- bare Ru(0001), (cyclopentadienyl)tris(dimethylamido)hafnium adsorbed on a full inhibitor layer of butylamine (bound by BuNH2 → C4H10N* + ½ H2; 2.5 per nm²), 1.57 nm² cell: r2SCAN+rVV10 nearest molecule-to-inhibitor H-H distance 1.99 Å, height of the precursor Hf atom above the topmost heavy atom of the undisturbed layer 2.1 Å, net charge of the adsorbed molecule by Bader charge analysis -0.01 e
- bare W(110), tetrakis(ethylmethylamido)hafnium adsorbed on a full inhibitor layer of butylphosphonic acid (bound by BuPO3H2 → PC4H10O3* + ½ H2; 5.4 per nm²), 1.48 nm² cell: r2SCAN+rVV10 nearest molecule-to-inhibitor H-H distance 2.20 Å, height of the precursor Hf atom above the topmost heavy atom of the undisturbed layer 3.0 Å, net charge of the adsorbed molecule by Bader charge analysis 0.01 e